Within RPBE, hexagonal SnFe₃ in P6₃/mmc (ferromagnetic configuration) is found to have a calculated band gap of 0.00 eV.
MgGeN2 in P3m1 (+1% biaxial strain in the (0001) plane) was studied in MACE-MPA-0 (machine-learned potential), where its cell volume per atom equals 12.7 Å³ per atom.
VTaO4 in Cmc21 was studied in revTPSS, where its net magnetic moment μ equals 0.33 μ_B/atom.
Within PET-OMat-S+D3(BJ) (machine-learned potential), hexagonal ZnKP in P6₃/mmc (+2% biaxial strain parallel to (0001)) (remark: without LO-TO splitting) is found to have a highest optical phonon frequency at Γ of 294 cm^-1.
orthorhombic ZnSiN₂ (-2% strain applied along the [010] axis) was studied in PBEsol, where its calculated band gap equals 3.45 eV.
Within GFN1-xTB (tight binding), face-centered cubic Sn is found to have a relative energy vs. the P63/mmc polymorph of -1253 meV per atom.
Within PBE+D3(BJ), monoclinic NbGaSe₄ in P2/m is found to have a formation energy per atom of -0.52 eV per atom.
Within PBEsol, monoclinic InSc₇N₈ in P2/m is found to have a directionally averaged hole effective mass (harmonic mean) of 0.422 m_0.
Within PBEsol, BaCr2SnO6 in P4/mmm is found to have a calculated band gap of 0.00 eV.
Within PBEsol, monoclinic NbTaO₅ in P2/m (-1.5% biaxial strain parallel to (001)) is found to have a directionally averaged hole effective mass (harmonic mean) of 1.993 m_0, a strain-induced change in total energy of 5.096 meV per atom and an average in-plane stress (tensile positive) of -3.441 GPa.
Within GFN1-xTB (tight binding), orthorhombic V₂Ti₂HfN₅ in Immm is found to have a cell volume per atom of 8.6 Å³ per atom.
Within optB86b-vdW, Mg3Ag2P2S in P4/mmm is found to have a mean density of states in a window of roughly ±0.2 eV centred on EF of 0.365 states/eV per atom.